Simulation summary

According to r2SCAN+rVV10, acetic acid adsorbed on hydroxylated monoclinic HfO2(-111), with 2.3 terminal OH and 2.3 bridging OH per nm² (coverage 0.76 per nm², intact) (remark: not checked against measurements; at best metastable, as a reacted form is lower in r2SCAN+rVV10) has an energy of adsorption, negative when adsorption is favorable of -1.68 eV. At the ωB97M-V//r2SCAN+rVV10 level, HF adsorbed on H-terminated Si(100)-(2×1) with one H per dimer atom (undissociated, 0.85 molecules/nm²) (remark: not checked against measurements) shows an energy of adsorption, negative when adsorption is favorable of -0.21 eV. At the CCSD(T)-corrected RPA+rSE//r2SCAN+rVV10 level, acetic acid adsorbed on β-Si3N4(0001) with 6.0 OH and 6.0 NH per nm² (undissociated, 0.67 molecules/nm²) (remark: not checked against measurements; the surface is metastable, as it has a lower form) shows an energy of adsorption, negative when adsorption is favorable of -0.73 eV. At the RPBE//rev-vdW-DF2 level, CH₃CH₂CH₂CH₃ adsorbed on the Ru(101̄5) surface (remark: the same calculation in rev-vdW-DF2 missed its lab check) shows an Ead (negative = bound) of 0.17 eV and a formation energy referenced to gas-phase CH₄ and H₂ of 2.56 eV. According to HSE06-D3//r2SCAN+rVV10, F₂ adsorbed on OH-terminated amorphous SiO₂ (4.1 OH nm⁻²) (undissociated, 0.69 molecules/nm²) (remark: the same calculation in r2SCAN+rVV10 missed its lab check; one small patch, and a learned potential made the glass; the surface is metastable, as it has a lower form; at best metastable, as a reacted form is lower in r2SCAN+rVV10) has an energy of adsorption, negative when adsorption is favorable of 0.11 eV. At the rev-vdW-DF2 level, MoCl₄ adsorbed on the Mo(110) surface precovered with 14.3 × 10^14 Zn atoms/cm² (supercell area of 1.12 nm²) (remark: this method missed its lab check on clean surfaces) shows an Ead (negative = bound) of -2.10 eV. At the rev-vdW-DF2//r2SCAN+rVV10 level, tricarbonyl(1,3-cyclohexadiene)ruthenium adsorbed on hydroxylated α-Al2O3(0001), with 15.3 bridging OH per nm² (undissociated, 0.73 molecules/nm²) (remark: not checked against measurements) shows an energy of adsorption, negative when adsorption is favorable of -0.64 eV.